According to PET-OMAD-S (machine-learned potential), brownmillerite Sr2In2O5 (+1% uniaxial strain along [001]) has an energy relative to the unstrained cell of 0.587 meV/atom and a uniaxial stress, positive in tension of 1.235 GPa.
At the SevenNet-l3i5 (machine-learned potential) level, LiYS2 in #141 (-0.8% biaxial strain in the (001) plane) shows an energy relative to the unstrained cell of 1.376 meV/atom and a mean in-plane stress, positive in tension of -1.349 GPa.
At the DFT-LDA level, GaBiO4 in Cmmm (+2.25% shear strain between [100] and [001]) shows an energy relative to the unstrained cell of 1.138 meV/atom and a shear stress of 1.384 GPa.
According to r2SCAN meta-GGA, Mg3Zn2Se5 in #119 (+3% uniaxial strain along [110], other dimensions held) has an energy relative to the unstrained cell of 4.916 meV/atom and a uniaxial stress, positive in tension of 2.096 GPa.
According to r2SCAN meta-GGA, B2PSb in #160 (+1.5% biaxial strain in the (0001) plane) has an energy relative to the unstrained cell of 6.455 meV/atom and a mean in-plane stress, positive in tension of 4.594 GPa.
At the PET-OMat-S (machine-learned potential) level, AlZn3 in R-3m (+3% biaxial strain in the (0001) plane, other dimensions held) shows an energy relative to the unstrained cell of 10.48 meV/atom and a mean in-plane stress, positive in tension of 3.207 GPa.
According to PET-MAD-S 1.6+D3(BJ) (machine-learned potential), KCaI2Br in P1 (+3% biaxial strain in the (001) plane, other dimensions held) has an energy relative to the unstrained cell of 7.760 meV/atom and a mean in-plane stress, positive in tension of 0.949 GPa.
At the PET-OMat-S+D3(BJ) (machine-learned potential) level, full-Heusler Ba2AuSb (+3% biaxial strain in the (001) plane) shows an energy relative to the unstrained cell of 13.31 meV/atom and a mean in-plane stress, positive in tension of 2.022 GPa.
According to r2SCAN meta-GGA, MgCdSSe in Pmm2 (+0.8% biaxial strain in the (010) plane) has an energy relative to the unstrained cell of 0.792 meV/atom and a mean in-plane stress, positive in tension of 0.693 GPa.
At the PET-MAD-S 1.6 (machine-learned potential) level, BeTe in F-43m (+1% uniaxial strain along [001], other dimensions held) shows an energy relative to the unstrained cell of 0.820 meV/atom and a uniaxial stress, positive in tension of 1.026 GPa.
At the DFT-LDA level, K3InI4 in #139 (+2% uniaxial strain along [100]) shows an energy relative to the unstrained cell of 1.974 meV/atom and a uniaxial stress, positive in tension of 0.763 GPa.
According to r2SCAN meta-GGA, Be3Hg2ZnS6 in #156 (-2.4% biaxial strain in the (0001) plane) has an energy relative to the unstrained cell of 9.469 meV/atom and a mean in-plane stress, positive in tension of -3.517 GPa.
According to r2SCAN+SOC, MgZnGeS4 in #82 (+2.4% uniaxial strain along [110], other dimensions held) has an energy relative to the unstrained cell of 3.241 meV/atom and a uniaxial stress, positive in tension of 1.942 GPa.
At the GFN1-xTB (tight binding) level, Pb6CdSTe6 in R3m (+1.5% biaxial strain in the (0001) plane, other dimensions held) shows an energy relative to the unstrained cell of 5.875 meV/atom and a mean in-plane stress, positive in tension of 1.936 GPa.
At the r2SCAN meta-GGA level, SnSi7 in #156 (+2.4% biaxial strain in the (0001) plane) shows an energy relative to the unstrained cell of 15.40 meV/atom and a mean in-plane stress, positive in tension of 4.550 GPa.
According to GFN1-xTB (tight binding), r-BN (+1.5% biaxial strain in the (0001) plane) has an energy relative to the unstrained cell of 13.37 meV/atom and a mean in-plane stress, positive in tension of 14.92 GPa.
According to DFT (PBEsol), Cd3ZnTe3S in Pmm2 (-1% uniaxial strain along [001]) has an energy relative to the unstrained cell of 0.249 meV/atom and a uniaxial stress, positive in tension of -0.264 GPa.
At the DFT (PBEsol) level, NaAgLiSb in #186 (+0.5% biaxial strain in the (0001) plane) shows an energy relative to the unstrained cell of 0.304 meV/atom and a mean in-plane stress, positive in tension of 0.452 GPa.
At the MACE-MPA-0 (machine-learned potential) level, Y2Ir2Cu in Immm (-1.5% uniaxial strain along [010]) shows an energy relative to the unstrained cell of 1.200 meV/atom and a uniaxial stress, positive in tension of -1.303 GPa.
At the optB86b-vdW level, YScIn2N4 in #123 (+3.6% biaxial strain in the (001) plane) shows an energy relative to the unstrained cell of 29.11 meV/atom and a mean in-plane stress, positive in tension of 9.335 GPa.
According to SevenNet-0 (machine-learned potential), ScRhZn4 in #216 (+2.4% uniaxial strain along [001], other dimensions held) has an energy relative to the unstrained cell of 2.945 meV/atom and a uniaxial stress, positive in tension of 2.499 GPa.
According to DFT (PBEsol), Zn5S2Se2Te in #160 (+3% biaxial strain in the (10-10) plane) has an energy relative to the unstrained cell of 14.05 meV/atom and a mean in-plane stress, positive in tension of 3.262 GPa.
At the DFT (PBEsol) level, Rb2SrCd2S4 in C2/m (+2% biaxial strain in the (001) plane) shows an energy relative to the unstrained cell of 4.403 meV/atom and a mean in-plane stress, positive in tension of 1.227 GPa.
At the r2SCAN meta-GGA level, BeGeN2 in I-42d (+0.8% biaxial strain in the (100) plane) shows an energy relative to the unstrained cell of 1.226 meV/atom and a mean in-plane stress, positive in tension of 2.858 GPa.